Simulation summary

* GeSi4C5 (P3m1), neutral C vacancy (site 1 of 5), 40-atom cell: PBEsol mean outward shift of the defect site's first shell of neighbours 0.039 Å, largest shift of a host atom 0.086 Å